Calculated properties

## Nb₃TaSe₈ (space group P2/m)
GGA-PBEsol results
volume per atom: 21.2 Å³/atom